Within HSE06 hybrid DFT, ScTiZr6Cu4 in I4mm (+2.4% biaxial strain in the (001) plane) is found to have a volume of 19.4 Å³ per atom. Within HSEsol+SOC, AgCd2GaTe4 in I-42m is found to have a theoretical smallest direct gap of 0.982 eV. Within HSE06 hybrid DFT, Ge$_{2}$Sn$_{4}$Se$_{5}$Te in No. 156 is found to have a theoretical smallest direct gap of 0.523 eV. AgZn$_{2}$AlTe$_{4}$ in No. 121 (at 1.5 GPa) was studied in r²SCAN+rVV10, where its volume equals 28.4 Å³ per atom. MgS in F-43m was studied in r2SCAN meta-GGA, where its shear modulus (Hill average) equals 21.59 GPa, its Young's modulus (Hill average) equals 57.94 GPa, its energy relative to the P42/mnm structure equals -19.87 meV/atom, its Poisson's ratio (Hill average) equals 0.342 and its longitudinal speed of sound in a polycrystal equals 6.584 km/s. Within MACE-MPA-0 (machine-learned potential), LiAgB$_{2}$O$_{4}$ in No. 82 is found to have a shear modulus (Hill average) of 75.11 GPa, a Young's modulus (Hill average) of 197.6 GPa, an elastic constant C11 of 301.5 GPa, an elastic constant C12 of 107.1 GPa, an elastic constant C13 of 137.1 GPa and an elastic constant C33 of 243.6 GPa. ZrSi$_{2}$Ge$_{3}$ in No. 156 was studied in HSE06 hybrid DFT, where its formation energy equals 0.21 eV per atom. Li$_{2}$TiF$_{6}$ in No. 162 was studied in optB88-vdW, where its theoretical smallest direct gap equals 4.787 eV. NbMo4Pt2Rh in P-4m2 was studied in DFT (PBEsol), where its volume equals 15.3 Å³ per atom. Within MACE-MPA-0 (machine-learned potential), SrCu$_{2}$Al$_{9}$ in No. 191 is found to have a volume of 18.6 Å³ per atom. NaPbIrH$_{6}$ in No. 216 was studied in DFT-LDA, where its lowest optical phonon at the zone centre (negative if imaginary) equals 72.30 cm⁻¹. Tl$_{2}$Ga$_{2}$AlAs$_{5}$ in No. 119 was studied in PET-OMAD-S (machine-learned potential), where its volume equals 25.5 Å³ per atom.